Simulation summary

compound	space group	theory	arithmetic mean of the Voigt and Reuss shear moduli [GPa]	Young's modulus (Voigt–Reuss–Hill average) [GPa]	polycrystalline Poisson's ratio ν (Hill average)	longitudinal sound velocity v<sub>l</sub> (polycrystalline) [km s⁻¹]	transverse wave speed c<sub>T</sub> in a polycrystalline solid [km s⁻¹]	Debye characteristic temperature from elastic data [K]
MgO<sub>6</sub>Zn<sub>5</sub>	C2/m	rigid-ion Morse (force field)	111.4	278.7	0.251	7.031	4.054	641.2